Q: What does DFT (r2SCAN) give for substitutional silicon on the gallium site (2-fold site) in FeGa5 (I4/mcm) (1 out of 20) (remark: doubtful)?
A: The net μ_spin per cell is 4.291 Bohr magnetons.

Q: What does HLE17 give for substitutional tin on the aluminum site in YSc2AlO6 (R3) (1 out of 4)?
A: The net μ_spin per cell is 1.012 Bohr magnetons and the largest local spin magnetic moment μ_spin is 0.335 Bohr magnetons.

Task: estimate the r2SCAN+D3(BJ) result for substitutional zirconium on the yttrium site (next to 1 Cl) in Y2I2Cl (C2/m) (1 out of 12).
Answer: net μ_spin per cell 1 Bohr magnetons and largest local spin magnetic moment μ_spin 0.576 Bohr magnetons

Q: What does r2SCAN+rVV10 give for O substituting for F in NiRhF6 (R-3) (16.7% O)?
A: The net μ_spin per cell is 4 Bohr magnetons and the largest local spin magnetic moment μ_spin is 1.819 Bohr magnetons.

Q: What does DFT (LDA) give for a neutral aluminum-site vacancy (site 2 of 2) in Sc4Al3N7 (C2/m) (supercell of 42 atoms) (remark: doubtful)?
A: The net μ_spin per cell is 0.184 Bohr magnetons and the largest local spin magnetic moment μ_spin is 0.031 Bohr magnetons.

Task: estimate the PBEsol+SOC result for Mn substituting for Hf in cotunnite HfO2 (Pnma) (1 in 8).
Answer: net μ_spin per cell 2.999 Bohr magnetons, largest local spin magnetic moment μ_spin 2.790 Bohr magnetons and maximum on-site orbital magnetic moment (absolute value) 0.020 Bohr magnetons

Q: What does vdW-DF give for neutral antisite lanthanum on the barium sublattice in Ba2LaRuO6 (P-1) (supercell of 30 atoms) (remark: not the ground state)?
A: The net μ_spin per cell is 8 Bohr magnetons and the largest local spin magnetic moment μ_spin is 1.745 Bohr magnetons.

Q: What does r2SCAN+D3(BJ) give for substitutional phosphorus on the selenium site in BaAl2Se2Te2 (Cccm) (1 out of 8)?
A: The net μ_spin per cell is 1 Bohr magnetons and the largest local spin magnetic moment μ_spin is 0.315 Bohr magnetons.

Q: What does PBEsol+D3 give for Zn substituting for B in LiBH4 (Ama2) (1 in 8)?
A: The net μ_spin per cell is 1 Bohr magnetons and the largest local spin magnetic moment μ_spin is 0.099 Bohr magnetons.

Task: estimate the MS-PBEl result for a neutral potassium self-interstitial in Cs2KInBr4 (P2/m) (supercell of 32 atoms).
Answer: net μ_spin per cell 1 Bohr magnetons and largest local spin magnetic moment μ_spin 0.224 Bohr magnetons

Q: What does r2SCAN+rVV10 give for Si substituting for O (next to 2 Mo and 2 Ni) in Ni2Mo3O8 (P63mc) (1 in 16)?
A: The net μ_spin per cell is 8 Bohr magnetons and the largest local spin magnetic moment μ_spin is 1.681 Bohr magnetons.

Q: What does DFT (LDA) give for substitutional antimony on the sulfur site (next to 1 Cu and 1 S) in CsCuS4 (P2_12_12_1) (1 out of 32)?
A: The net μ_spin per cell is 1 Bohr magnetons and the largest local spin magnetic moment μ_spin is 0.645 Bohr magnetons.

Q: What does DFT (PBEsol) give for substitutional hafnium on the copper site in delafossite YCuO2 (R-3m) (1 out of 7)?
A: The net μ_spin per cell is 1 Bohr magnetons and the largest local spin magnetic moment μ_spin is 0.138 Bohr magnetons.

Q: What does DFT (PBEsol) give for substitutional tungsten on the titanium site in LiNbO3-type magnesium titanate (1 out of 8)?
A: The net μ_spin per cell is 1.999 Bohr magnetons.

Q: What does DFT (r2SCAN) give for P substituting for O (site 3 of 3) in Ag2SeO3 (P21/c) (4.17% P)?
A: The net μ_spin per cell is 1 Bohr magnetons and the largest local spin magnetic moment μ_spin is 0.129 Bohr magnetons.

Q: What does DFT (PBEsol) give for substitutional sodium on the magnesium site in wolframite-type magnesium tungstate (1 out of 4)?
A: The net μ_spin per cell is 1 Bohr magnetons and the largest local spin magnetic moment μ_spin is 0.113 Bohr magnetons.

Task: estimate the DFT (LDA) result for neutral antisite nickel on the palladium sublattice in PdNi7 (Fm-3m) (supercell of 32 atoms) (remark: doubtful).
Answer: net μ_spin per cell 18.41 Bohr magnetons

Task: estimate the DFT (LDA) result for a neutral interstitial hydrogen atom in CsGeO6I (P312) (supercell of 27 atoms).
Answer: net μ_spin per cell 0.998 Bohr magnetons and largest local spin magnetic moment μ_spin 0.163 Bohr magnetons

Task: estimate the DFT (r2SCAN) result for Y3MnAlPS6 (P1) (pair in the middle configuration) (remark: not the ground state).
Answer: net μ_spin per cell 8 Bohr magnetons, largest local spin magnetic moment μ_spin 3.862 Bohr magnetons and energy of the pair relative to the two isolated defects 0.693 eV

Task: estimate the DFT (LDA) result for substitutional germanium on the boron site in hexagonal magnesium boron nitride (25% Ge doping) (remark: doubtful: the moment doesn't fit the electron count, so bands are partly filled on this k-mesh).
Answer: net μ_spin per cell 0.752 Bohr magnetons and largest local spin magnetic moment μ_spin 0.139 Bohr magnetons

Task: estimate the DFT (PBEsol) result for substitutional beryllium on the silicon site in B20 cobalt monosilicide (12.5% Be doping) (remark: doubtful: the moment doesn't fit the electron count, so bands are partly filled on this k-mesh).
Answer: net μ_spin per cell 1.733 Bohr magnetons and largest local spin magnetic moment μ_spin 0.257 Bohr magnetons

Task: estimate the DFT (PBEsol) result for Si substituting for Hg in stannite Cu2HgGeS4 (I-42m) (1 in 4) (remark: doubtful: the moment doesn't fit the electron count, so bands are partly filled on this k-mesh).
Answer: net μ_spin per cell 0.510 Bohr magnetons and largest local spin magnetic moment μ_spin 0.042 Bohr magnetons

Q: What does PBEsol+U give for Eu substituting for La in rhombohedral LaGaO3 (R-3c) (1 in 8)?
A: The net μ_spin per cell is 6.001 Bohr magnetons and the largest local spin magnetic moment μ_spin is 6.214 Bohr magnetons.

Task: estimate the hybrid DFT (HSE06) result for Te substituting for S (next to 3 Sn) in VSn3S8 (R-3m) (1 in 16) (remark: doubtful).
Answer: net μ_spin per cell 1.995 Bohr magnetons and largest local spin magnetic moment μ_spin 1.716 Bohr magnetons